Simulation summary

| compound | space group | case | method | result |
|---|---|---|---|---|
| (010) monoclinic ScO2 surface | C2/m | 10.1 Å thick layer | PBEsol | ionization energy 4.66 eV |
| BiMnSe3 | P21/m | (010) surface, 5.5 Å film | HISS | largest spin moment on one atom 3.998 μB |